Q: What does LDA give for Ca2SnS2O2 (Pbam) (remark: doubtful: it includes the strain energy of another functional's geometry)?
A: The formation energy is -2.08 eV per atom.

Task: estimate the LDA result for IrPt2 (P-3m1) (remark: doubtful: it includes the strain energy of another functional's geometry).
Answer: formation energy 0.07 eV per atom

Task: estimate the r2SCAN result for Ni7RhPd2 (C2).
Answer: density 10.14 g/cm³, mean distance to the nearest neighbour 2.498 Å, lattice constant a 4.393 Å, lattice constant b 12.95 Å, lattice constant c 4.393 Å and β of the conventional cell 107.8 °

Q: What does optB88-vdW give for Pt_Sn in IrSn2 (Fm-3m) (site fraction 1/16)?
A: The density of states within about 0.4 eV of the Fermi level is 0.455 states/eV per atom.

Task: estimate the PET-OMAD-S (machine-learned potential) result for La2AgSi2 (C2/m).
Answer: bulk modulus 67 GPa

Task: estimate the PBEsol result for the (10-11) Mo3N2 surface (R-3m) (film 7.3 angstroms in thickness).
Answer: density of states within about 0.2 eV of the Fermi level 0.562 states/eV per atom

Q: What does r2SCAN give for P_O in 2H-cuprous aluminate (P63/mmc) (site fraction 1/16)?
A: The lattice constant a is 2.875 Å, the lattice constant c is 11.62 Å, the mean distance from the doped site to its 4 nearest neighbours is 2.221 Å and the change in volume per atom is 5.005 %.

Task: estimate the HSE06 result for Al_Ge in TiGeO4 (Cmmm) (site fraction 1/4).
Answer: calculated widest gap near the Fermi level 2.800 eV and calculated gap between filled and empty levels 0.000 eV

Q: What does r2SCAN+rVV10 give for SnPbCd2Br4I4 (P-1)?
A: The calculated band gap is 2.42 eV.

Task: estimate the r2SCAN result for Ni2Pd2Au3In2 (Cm).
Answer: density 13.37 g/cm³, mean distance to the nearest neighbour 2.743 Å, lattice constant a 8.534 Å, lattice constant b 4.072 Å, lattice constant c 8.455 Å and β of the conventional cell 103.3 °

Task: estimate the DD-RSH-CAM result for K3BiAs6Se12 (P-3).
Answer: calculated widest gap near the Fermi level 2.529 eV and calculated gap between filled and empty levels 2.529 eV

Q: What does PBEsol give for the (100) AuAg5Zn6 surface (C2/m) (film 6.8 angstroms in thickness) (remark: doubtful: the k-mesh, or the interpolation on it, may be too coarse)?
A: The density of states within about 0.2 eV of the Fermi level is 0.392 states/eV per atom.

Q: What does PET-OMat-S (machine-learned potential) give for Va_Nb^× in a sheet of triniobium octabromide (33-atom cell, Br-rich growth conditions)?
A: The formation energy is -2.20 eV.

Q: What does r2SCAN give for the (100) SnGe2 surface (I-4m2) (8.4 Å layer with hydrogen surface passivation)?
A: The electron affinity is 3.84 eV.

Q: What does HISS give for the (100) lead(II,IV) oxide surface (Pbam) (film 6.8 angstroms in thickness)?
A: The calculated band gap is 3.16 eV.
Measurements on bulk Pb3O4 (red lead, P42/mbc) find a band gap of 2.25 eV.

Task: estimate the HISS result for scheelite-type barium tungstate.
Answer: calculated widest gap near the Fermi level 7.282 eV and calculated gap between filled and empty levels 7.282 eV

Q: What does TASK give for the (001) TmAu2 surface (I4/mmm) (film 4.5 angstroms in thickness)?
A: The work function is 3.79 eV.

Q: What does HSE06 give for B_i^× in ScHf6N8 (Fm-3m) (60-site supercell) (remark: doubtful)?
A: The density of states within about 0.4 eV of the Fermi level is 0.145 states/eV per atom.

Q: What does PBEsol give for ZnSc2SnN4 (Pm)?
A: The calculated band gap is 0.80 eV.

Task: estimate the PBEsol result for ZrGa2Al (I-4m2).
Answer: elastic constant C13 48.04 GPa, elastic constant C33 210.1 GPa, elastic constant C44 86.07 GPa, Poisson's ratio (Hill average) 0.201, longitudinal speed of sound in a polycrystal 5.933 km/s and transverse speed of sound in a polycrystal 3.628 km/s

Task: estimate the HSEsol result for the (100) K3F2Br surface (Immm) (film 6.4 angstroms in thickness).
Answer: electron affinity 1.16 eV

Task: estimate the r2SCAN+D3(BJ) result for an ultrathin sheet of WMoS3Se (C2/m) (2-layer-thick film).
Answer: hole mass (harmonic mean over directions) 1.285 m_e

Q: What does AK13 give for Zn_W in Ba3W2O9 (R-3c) (site fraction 1/4)?
A: The net spin moment of the cell is 4 μB and the largest spin moment on one atom is 0.690 μB.

Task: estimate the PBEsol result for the (110) TiNi2Cu surface (P4/mmm) (film 4.3 angstroms in thickness).
Answer: work function 4.57 eV

Q: What does MS0 give for Y3Sc2GaSe6 (Cm)?
A: The calculated band gap is 0.00 eV.

Q: What does r2SCAN give for a neutral Ba interstitial in BaPdP (P-6m2) (24-atom cell, from the pure elements)?
A: The formation energy is 2.47 eV.

Q: What does OFR2 give for Ti2CrCo (Fm-3m)?
A: The density of states within about 0.4 eV of the Fermi level is 0.989 states/eV per atom, the spin polarisation near the Fermi level is -55.38 % and the largest spin moment on one atom is 1.028 μB.

Task: estimate the rVV10 result for an ultrathin sheet of ordered Hf0.2Zr0.8Se2 (C2/m) (2-layer-thick film).
Answer: hole mass (harmonic mean over directions) 0.185 m_e

Task: estimate the HSE06 result for Sc_Hf in Ba2LaHfO6 (C2/m) (site fraction 1/4).
Answer: density of states within about 0.4 eV of the Fermi level 0.743 states/eV per atom

Q: What does PET-OMat-S+D3(BJ) (machine-learned potential) give for an ultrathin sheet of Ga4TeSeS2 (Pm) (1 layer thick)?
A: The cleavage energy is 0.28 J/m².

Task: estimate the r2SCAN+rVV10 result for Mg4Sn3 (Immm).
Answer: density of states within about 0.4 eV of the Fermi level 0.375 states/eV per atom

Q: What does PBEsol give for the (11-20) SrZn3 surface (R-3m) (film 4.3 angstroms in thickness)?
A: The surface energy is 0.87 J/m².